DFT results

ScAuGa intermetallic in P63mc, no. 186 ((0001) biaxial strain, ε = -0.8%) was studied in PET-MAD-S 1.6 (machine-learned potential), where its volume equals 18 Å³ per atom.
Within PET-OMat-S (machine-learned potential), Ti3TaNb2C6 in P-6m2 is found to have a volume of 12 Å³ per atom.